compound  space group  system  method  remark  result
Sr2TeI2  P-3m1  -  r2SCAN+rVV10  -  calculated E_g 3.07 eV
SnGe5Se6  P2/m  -  PET-OMat-S (machine-learned potential)  -  average volume per atom 23.6 A^3/atom
La4As2SbBi  P2/m  -  DFT (PBEsol)  -  calculated E_g 0.00 eV
PbGe3Si14C2  Pm, no. 6  (100) plane strained biaxially by -1%  DFT (r2SCAN)  -  unit-cell parameter a 6.615 Å; b-axis lattice constant 3.758 Å; lattice constant c 15.56 Å; ρ 3.651 g/cc; mean nearest-neighbour distance 2.234 Å; shortest bond length from Ge to its first coordination sphere 2.248 Å
barium tantalum oxide Ba4Ta2O9  P63/m, no. 176  uniaxial strain ε = -1.2% along [1-100]  DFT (r2SCAN)  -  static ε_r 16.7
intermetallic Ru7Co  R-3m, no. 166  -  PBEsol+DMFT  -  calculated E_g 0.00 eV
LiCs2NF6  Fm-3m, no. 225  external pressure of 9 GPa  PET-OMat-S (machine-learned potential)  without LO-TO splitting  ω_max(Γ) 453 cm-1
galena (PbS)  Fm-3m  +0.5% biaxial strain in the (110) plane  AM05  -  ΔE vs. the undeformed cell 0.442 meV per atom; average in-plane stress (tensile positive) 0.532 GPa
C22H18Cl2N2Pd  P-1, no. 2  external pressure of 6 GPa  MN15  -  calculated E_g 5.26 eV
yttrium platinum boride YPt2B2  Fddd, no. 70  -  MACE-MPA-0 (machine-learned potential)  doubtful: it relaxed to a cell whose proportions differ from the given one's by over 8%  shear modulus (VRH average) 32.16 GPa; Young's modulus (Voigt–Reuss–Hill average) 90.16 GPa; Poisson's ratio ν_H in the Hill approximation 0.402; aggregate compressional wave velocity V_P 4.281 km s⁻¹; shear sound speed (polycrystalline) 1.734 km s⁻¹; θ_D^el 234.2 K
L12 InNi3  -  ferromagnetic configuration  TM  -  net magnetic moment μ 0.20 μB per atom
Ge2Zn2STe3  P4/mmm  -  DFT (LDA)  doubtful: it includes the strain energy of another functional's geometry  formation energy -0.15 eV/atom
intermetallic Cu4Rh2NiAl7  C2/m, no. 12  lattice fixed to that of Ru4Rh2NiAl7  DFT (PBEsol)  -  average DOS within approximately ±0.4 eV of the Fermi level 0.293 states/eV per atom
kesterite ZnCu2SiS4  I-4, no. 82  -  WC  -  C33 125.8 GPa; C44 46.88 GPa; Poisson's ratio ν_H in the Hill approximation 0.336; aggregate compressional wave velocity V_P 5.921 km s⁻¹; shear sound speed (polycrystalline) 2.945 km s⁻¹; θ_D^el 377.6 K
zinc germanide Zn2Ge3  C2/m, no. 12  -  optB86b-vdW  -  average DOS within approximately ±0.2 eV of the Fermi level 0.403 states/eV per atom
intermetallic TaIrNi2  P4/mmm, no. 123  lattice fixed to that of TaCoNi2  DFT (PBEsol)  -  C13 294.3 GPa; C33 556.7 GPa; C44 217.1 GPa; maximum atom-resolved spin moment 0.000 μB; Poisson's ratio ν_H in the Hill approximation 0.310; aggregate compressional wave velocity V_P 6.167 km s⁻¹
Al2ZnO4 spinel  Fd-3m, no. 227  -  DD-r2SCANH  -  calculated minimum vertical band gap 7.522 eV
chalcopyrite LiInSe2  I-42d  -  DFT (PBEsol)  -  average electron effective mass 0.21 m₀
cadmium lead oxide CdPb5O6  -  freestanding sheet  DFT (PBEsol)  -  calculated E_g 2.33 eV
Au8Ag  I4/mmm  -  DFT (r2SCAN)  -  average DOS within approximately ±0.2 eV of the Fermi level 0.265 states/eV per atom
intermetallic Ti5Ga3  Cmmm, no. 65  -  DFT (PBEsol)  -  θ_D^el 397.7 K
CaH2S2  P-3m1, no. 164  -  DFT (LDA)  -  C33 36.69 GPa; C44 12.53 GPa; Poisson's ratio ν_H in the Hill approximation 0.317
barium vanadium chloride BaVCl6  R-3, no. 148  parallel spin configuration  DFT (LDA)  -  net magnetic moment μ 0.12 μB per atom
silver copper phosphide AgCu5P  P4/mmm, no. 123  -  DFT (r2SCAN)  -  average volume per atom 13.2 A^3/atom